DFT results

compound	symmetry	case	theory	result
CsGe2Ir4LaSi2	P4/mmm	-	r²SCAN	elastic shear modulus 49 GPa; elastic modulus (E) 121 GPa
calcium copper zinc nitride CaCu3Zn3N	I4/mmm	-	r²SCAN	total magnetic moment per atom 0.00 Bohr magnetons per atom
Rb2SrSnO4	I-4	(100) surface	r²SCAN	r2SCAN molecular adsorption energy of H2 -0.16 eV
titanium vanadium oxide Ti3VO6	R3	-	r²SCAN	weighted surface energy of the Wulff shape 1.42 J m⁻²; relative area of the most exposed facet family in the Wulff construction 47 %; flatness of the minimum-surface-energy crystal shape 1.06; elongation of the Wulff shape 1; sphericity Ψ of the equilibrium particle shape 0.94; formation energy ΔEf for a 5 nm crystallite -2.960 eV/atom
iron cadmium boride Fe3Cd2B	P4132	-	r²SCAN	E_f 0.26 eV/atom
PbTi3O7	C2/c	(10-1) surface	r²SCAN	IP 6.97 eV
Li2MgF4	P4122	-	r²SCAN	V/N 10.0 A^3/atom
Pt4In3Ga intermetallic	Pmm2	(0 0 1)-oriented surface, slab: large	r²SCAN	r2SCAN-calculated hydrogen adsorption energy ΔE_H -0.39 eV; r2SCAN-calculated sulfur adsorption energy ΔE_S -0.30 eV; r2SCAN-calculated ΔΔE_ads(H − S) -0.09 eV